{"formula": "GaHf2NbO8(112) slab", "sg": "I-42m", "xc": "DFT (PBEsol)", "specific surface energy [J/m²]": 1.12}
{"formula": "HgGaAlGeAs4(010) slab", "sg": "Pc", "xc": "DFT (r2SCAN)", "specific surface energy [J/m²]": 0.50}
{"formula": "Si16BC14N(101) slab", "sg": "Pmm2", "xc": "DFT (r2SCAN)", "remark": "may be polar", "specific surface energy [J/m²]": 3.56}
{"formula": "Cr3Al2Ge4", "sg": "Fdd2", "case": "(010) surface", "xc": "DFT (r2SCAN)", "specific surface energy [J/m²]": 0.89}
{"formula": "CuZn2Au3Si2Te8(102) slab", "sg": "P-4", "xc": "DFT (r2SCAN)", "specific surface energy [J/m²]": 0.30}
{"formula": "Sr6PbFe4O10Br4Cl2(100) slab", "sg": "P-4m2", "xc": "r2SCAN+U", "specific surface energy [J/m²]": 0.74}
{"formula": "Sc3B4S(0001) slab", "sg": "R-3m", "xc": "DFT (r2SCAN)", "specific surface energy [J/m²]": 1.65}
{"formula": "gamma-S", "sg": "P2/c", "case": "(011) surface", "xc": "r2SCAN+rVV10", "specific surface energy [J/m²]": 0.13}
{"formula": "CuSi2BAs4(110) slab", "sg": "I-4", "xc": "DFT (r2SCAN)", "remark": "may be polar", "specific surface energy [J/m²]": 0.81}
{"formula": "Sc2IrO6", "sg": "P42/mnm", "case": "(110) surface", "xc": "DFT (r2SCAN)", "specific surface energy [J/m²]": 0.98}
{"formula": "Mn3GeAs4(110) slab", "sg": "I-42m", "xc": "DFT (r2SCAN)", "specific surface energy [J/m²]": 0.64}
{"formula": "HgTi2O5", "sg": "P-1", "case": "(001) surface", "xc": "DFT (r2SCAN)", "specific surface energy [J/m²]": 0.60}
{"formula": "InAl4N5(312) slab", "sg": "I-4", "xc": "r2SCAN+rVV10", "specific surface energy [J/m²]": 2.48}
{"formula": "copper gallium sulfide (CuGaS2)", "sg": "Pca21", "case": "(010) surface plane", "xc": "DFT (r2SCAN)", "specific surface energy [J/m²]": 0.50}
{"formula": "WAs2Te2(11-20) slab", "sg": "R3m", "xc": "r2SCAN+rVV10", "specific surface energy [J/m²]": 1.03}
{"formula": "γ-NiB4O7(0001) slab", "xc": "r2SCAN+U", "specific surface energy [J/m²]": 0.51}